Formula & Space group & Case & Theory & Remark & ⁸⁷Sr Fermi contact constant a [MHz] & ⁸⁷Sr anisotropic hyperfine coupling b (A∥ = a + 2b) [MHz] \\
\hline
tetragonal STO & I4/mcm, no. 140 & strontium vacancy defect next to an oxygen vacancy defect, charge +1, spin 1/2, on the O site with 4 Sr and 2 Ti at a mean 2.49 Å, about C1 symmetry, nucleus: Sr with 12 O at 2.64 to 2.96 Å, 2.94 Å from the atom with the most spin & DD-PBE0 on HSE06 geometries & this charge is never the stable one; some of the distortion may be the host's own; the isotropic part lacks core polarization & 2.00 & 0.13 \\